Computed values

r²SCAN gives BaPd3Si in Imma an unscreened intraband plasma energy of 3.43 eV, a minimum unscreened ħω_p over polarizations of 3.20 eV, a lowest plasmon energy of 11.00 eV, an absorptance averaged over the solar spectrum in the opaque limit of 49 %, a luminous transmittance T_lum for a 10 nm thin film of 25 % and a hyperbolic spectral bandwidth Δ(ħω) of 0.00 eV.
r²SCAN predicts that Au4SnSb in P1 has an unscreened intraband plasma energy of 5.64 eV, a minimum unscreened ħω_p over polarizations of 5.39 eV, a lowest plasmon energy of 10.80 eV, a plasmonic quality factor −ε_1/ε_2 at 633 nm of 0.57, an absorptance averaged over the solar spectrum in the opaque limit of 29 % and a luminous transmittance T_lum for a 10 nm thin film of 20 %.
r²SCAN predicts that GaMg₂Sr in P4/nmm has an unscreened intraband plasma energy of 3.91 eV, a minimum unscreened ħω_p over polarizations of 2.00 eV, a lowest plasmon energy of 10.83 eV, a plasmonic quality factor −ε_1/ε_2 at 633 nm of 0.61, an absorptance averaged over the solar spectrum in the opaque limit of 32 % and a luminous transmittance T_lum for a 10 nm thin film of 24 %.
r²SCAN gives InPt₄Pr in F-43m an unscreened intraband plasma energy of 3.42 eV, a lowest plasmon energy of 12.73 eV, an absorptance averaged over the solar spectrum in the opaque limit of 42 %, a luminous transmittance T_lum for a 10 nm thin film of 15 % and an average imaginary part of the interband relative permittivity (800–2500 nm) of 39.
r²SCAN gives RhCoHf₂ in P4/mmm an unscreened intraband plasma energy of 4.34 eV, a minimum unscreened ħω_p over polarizations of 2.22 eV, a lowest plasmon energy of 12.60 eV, an absorptance averaged over the solar spectrum in the opaque limit of 46 %, a luminous transmittance T_lum for a 10 nm thin film of 32 % and a hyperbolic spectral bandwidth Δ(ħω) of 0.00 eV.
r²SCAN predicts that AlIrRh₂ in I4/mmm has an unscreened intraband plasma energy of 3.44 eV, a lowest plasmon energy of 22.59 eV, a plasmonic quality factor −ε_1/ε_2 at 633 nm of 0.04, an absorptance averaged over the solar spectrum in the opaque limit of 36 %, a luminous transmittance T_lum for a 10 nm thin film of 12 % and a hyperbolic spectral bandwidth Δ(ħω) of 0.00 eV.
r²SCAN predicts that VNb₂TaN in P4/mmm has an unscreened intraband plasma energy of 4.82 eV, a minimum unscreened ħω_p over polarizations of 4.15 eV, a lowest plasmon energy of 12.84 eV, an absorptance averaged over the solar spectrum in the opaque limit of 39 %, a luminous transmittance T_lum for a 10 nm thin film of 18 % and a hyperbolic spectral bandwidth Δ(ħω) of 0.00 eV.
r²SCAN gives TiVCrFe in P4mm an unscreened intraband plasma energy of 4.69 eV, a minimum unscreened ħω_p over polarizations of 4.45 eV, a lowest plasmon energy of 10.47 eV, an absorptance averaged over the solar spectrum in the opaque limit of 43 %, a luminous transmittance T_lum for a 10 nm thin film of 18 % and a hyperbolic spectral bandwidth Δ(ħω) of 0.00 eV.